Calculated properties

crystal; case; functional; remark; harmonic wavenumber [cm-1]
α-cristobalite SiO₂(101) surface with 4.9 single silanol groups per nm²; "band of the skeletal bend at CH bonded to two C and Ir (mixed with the skeletal bend at Ir bonded to four C and two O; the higher in wavenumber of 2 such; one mode per cell) at the reacting site after the step O-H* + Ir(EtCp)(cod) → O-Ir(cod)* + EtCpH (cod = 1,5-cyclooctadiene), computational cell 1.6 nm² in area"; r2SCAN+rVV10; "such values missed their lab check in r2SCAN+rVV10; the product may have lower forms"; 709